First-principles data

TiCo<sub>3</sub> (R-3m)
functional: DFT-r2SCAN
remark: doubtful
near-Fermi-level density of states (DOS, window half-width ≈ 0.4 eV): 0.872 states/eV per atom
near-E<sub>F</sub> spin polarization: -75.08 %
highest spin moment of any atom: 1.463 μ_B

Ba<sub>2</sub>HfMoO<sub>6</sub> (Fm-3m), neutral Hf vacancy (V<sub>Hf</sub>), 40-site supercell
functional: DFT-PBEsol
near-Fermi-level density of states (DOS, window half-width ≈ 0.4 eV): 0.219 states/eV per atom
near-E<sub>F</sub> spin polarization: 0.03 %
net spin magnetisation per cell: 0.658 μ_B
highest spin moment of any atom: 0.211 μ_B

ZrTa5Mo6 (C2/m)
functional: DFT (LDA)
near-Fermi-level density of states (DOS, window half-width ≈ 0.4 eV): 0.913 states/eV per atom

1T-zirconium ditelluride (P-3m1), Sn at the Zr position (Sn<sub>Zr</sub>), substitution level 1/9
functional: r2SCAN+rVV10
near-Fermi-level density of states (DOS, window half-width ≈ 0.4 eV): 0.286 states/eV per atom

TiCu<sub>3</sub>Zn<sub>4</sub> (P4/mmm), neutral Zn on the Ti site (Zn<sub>Ti</sub>), 32-site supercell
functional: DFT-r2SCAN
near-Fermi-level density of states (DOS, window half-width ≈ 0.4 eV): 0.397 states/eV per atom

Hf5ScRu4Ga2 (I4/mmm)
functional: rev-vdW-DF2
near-Fermi-level density of states (DOS, window half-width ≈ 0.4 eV): 0.497 states/eV per atom

C11b Ti<sub>2</sub>Pd, Si at the Ti position (Si<sub>Ti</sub>), substitution level 1/18
functional: OFR2
near-Fermi-level density of states (DOS, window half-width ≈ 0.4 eV): 0.775 states/eV per atom

LaNiAuSn<sub>2</sub> (Cmme), Sb at the Sn position (Sb<sub>Sn</sub>) (5-fold site), substitution level 1/12
functional: DFT-HSE06
near-Fermi-level density of states (DOS, window half-width ≈ 0.4 eV): 0.311 states/eV per atom

Ti<sub>5</sub>MnIr<sub>6</sub> (Immm), Pt at the Ir position (Pt<sub>Ir</sub>) (13-fold site), substitution level 1/12
functional: r2SCAN+rVV10
near-Fermi-level density of states (DOS, window half-width ≈ 0.4 eV): 0.610 states/eV per atom
near-E<sub>F</sub> spin polarization: -13.59 %
net spin magnetisation per cell: 5.754 μ_B
highest spin moment of any atom: 3.834 μ_B

Sn3GeSi10 (Cm), neutral Ge-on-Si antisite (site 2 of 10), 42-atom cell
functional: DFT-PBEsol
near-Fermi-level density of states (DOS, window half-width ≈ 0.4 eV): 0.138 states/eV per atom

LaY<sub>4</sub>Bi<sub>4</sub>Sb (Immm)
functional: HLE17
near-Fermi-level density of states (DOS, window half-width ≈ 0.4 eV): 0.540 states/eV per atom

Ta2WMo2Si3 (C2/c), Hf substituting for Ta, 1 in 8
functional: optB88-vdW
near-Fermi-level density of states (DOS, window half-width ≈ 0.4 eV): 0.512 states/eV per atom

ZrMo<sub>3</sub>S<sub>7</sub>Cl (P1), distant dopant pair
functional: rVV10
near-Fermi-level density of states (DOS, window half-width ≈ 0.4 eV): 0.413 states/eV per atom
defect–defect interaction energy (negative if attractive): 1.530 eV

Nb<sub>24</sub>Al<sub>27</sub>Co (R-3m)
functional: DFT (LDA)
near-Fermi-level density of states (DOS, window half-width ≈ 0.4 eV): 0.587 states/eV per atom

MgVRuCo (F-43m), neutral Co vacancy (Vac<sub>Co</sub>), 32-site supercell
functional: DFT-r2SCAN
remark: doubtful: the average over energy may be far from the value at the Fermi level itself, and can even change the other way
near-Fermi-level density of states (DOS, window half-width ≈ 0.4 eV): 0.447 states/eV per atom

YWO<sub>4</sub> (C2/c), neutral W vacancy (V<sub>W</sub>), 24-site supercell
functional: OFR2
near-Fermi-level density of states (DOS, window half-width ≈ 0.4 eV): 0.439 states/eV per atom